{"compound": "L10 CoNi", "space_group": "P4/mmm", "system": "(110) surface, 8.6 Å film", "method": "PBEsol", "average nearest-neighbour interatomic distance [Å]": 2.389, "distance between the top and bottom atomic planes of the slab [Å]": 6.783, "min. internuclear distance [Å]": 2.371}
{"compound": "YScCr2O8", "space_group": "I-4m2", "system": "(100) surface, 6.9 Å film", "method": "r²SCAN", "average nearest-neighbour interatomic distance [Å]": 1.765, "distance between the top and bottom atomic planes of the slab [Å]": 6.155, "min. internuclear distance [Å]": 1.622}